| Formula | Space group | Theory | Bulk modulus [GPa] |
|---|---|---|---|
| TiPdGe | P6̄2m, hexagonal | DFT-r2SCAN | 163 |
| YZr | Pbcm | DFT-r2SCAN | 54 |
| Dy3Pd2In3 | Cmcm | r²SCAN+rVV10 | 86 |
| BaNdAl₃O₇ | Cmm2, orthorhombic | DFT-r2SCAN | 117 |
| SrSn₃S₄ | R3̄m, rhombohedral | DFT-r2SCAN | 57 |
| double perovskite Ba₂LuNbO₆ | - | DFT-r2SCAN | 154 |
| Al₁₂Si | Im3̄, cubic | DFT-r2SCAN | 80 |
| delafossite CuRhO₂ | R3̄m, rhombohedral | DFT-r2SCAN | 184 |
| ordered Sc₀.₅Ga₀.₅N | Pmc2₁, orthorhombic | DFT-r2SCAN | 161 |
| Ni₇ZnAs₂ | I4/mmm, tetragonal | DFT-r2SCAN | 178 |
| La2Sn3Bi3 | Pmmm | r²SCAN+rVV10 | 58 |
| CrMnB₂ | Amm2, orthorhombic | DFT-r2SCAN | 258 |